DFT results

formula; symmetry; case; theory; remark; result
monoclinic Sn₄Ge₃Si₃; Cm, #8; Va_Sn⁰ (next to 4 Ge), 30-atom cell, chemical potentials of the pure elements; DFT-HSE06; doubtful: it includes the strain energy of another functional's geometry; formation energy 0.55 eV
rhombohedral YCd₂BiO₆; R3, #146; Oᵢ⁰, 30-atom supercell; DFT-r2SCAN; -; "computed largest Eg near the Fermi energy 1.604 eV; computed HOMO-LUMO energy gap ΔEHL 1.026 eV"
rhombohedral BiGaSnTe; R3m, #160; Va_Bi⁰, 28-atom supercell; vdW-DF-cx; -; D(E) averaged from about 0.4 eV below to about 0.4 eV above EF 0.199 states/eV per atom
hexagonal CaHg₂; P6/mmm, #191; -; HSEsol; -; "D(E) averaged from about 0.2 eV below to about 0.2 eV above EF 0.387 states/eV per atom; Fermi-surface average of vF 7.255 10⁵ m/s"
tetragonal Sc₂NiGa; P4/mmm, #123; Ni_Ga⁰, 32-atom supercell; DFT-HSE06; -; D(E) averaged from about 0.4 eV below to about 0.4 eV above EF 0.464 states/eV per atom
tetragonal Ca₈As₅Se; I4̄, #82; Va_Ca⁰ (site 1 of 2), 28-atom cell, chemical potentials of the pure elements; DFT-r2SCAN; -; formation energy 3.57 eV
Ir₆NiGa₅; -; (001) film, t_film ≈ 13 Å, surface ∥ parent {110}_cubic, outermost Ga → In; DFT-r2SCAN; -; "D(E) averaged from about 0.2 eV below to about 0.2 eV above EF 0.366 states/eV per atom; DOS spin polarization near EF -9.19 %; highest spin moment of any atom 1.001 μB"
ScIn3N4; R3m; As substituting for N (site 2 of 4), 1 in 16; DFT-HSE06; -; "computed largest Eg near the Fermi energy 0.513 eV; computed HOMO-LUMO energy gap ΔEHL 0.513 eV"
monoclinic HfPtSi; P2₁/m, #11; Ptᵢ⁰, 36-atom cell, chemical potentials of the pure elements; DFT-HSE06; doubtful: it includes the strain energy of another functional's geometry; formation energy 3.78 eV
breyite (CaSiO3); P-1; Zr substituting for Ca (site 2 of 3), 1 in 6; SCAN0; -; "computed largest Eg near the Fermi energy 5.419 eV; computed HOMO-LUMO energy gap ΔEHL 1.735 eV; net magnetic moment of the simulation cell (spin only) 2 μB; highest spin moment of any atom 1.330 μB"
SrCa2V2O8; C2/m; -; CAM-B3LYP; -; computed electronic band gap 8.33 eV
rhombohedral CaAu₃Al₇; R3̄c, #167; Va_Al⁰ (9-fold site), 44-atom cell, chemical potentials of the pure elements; SG4; doubtful: it includes the strain energy of another functional's geometry; formation energy 2.28 eV
Zr5Se3S; Cm; -; AM05; -; D(E) averaged from about 0.4 eV below to about 0.4 eV above EF 0.645 states/eV per atom
tetragonal HfTi₄N₅; I4/mmm, #139; Ta_Hf, 1-in-5 replacement; DFT-r2SCAN; -; substitution energy E_sub 1.36 eV
tetragonal Co₂LiGe; P4/mmm, #123; -; DFT-HSE06; -; computed electronic band gap 0.00 eV
hexagonal Mn₅Si; P6̄2m, #189; -; PET-OMat-S (machine-learned potential); -; formation energy -0.19 eV atom⁻¹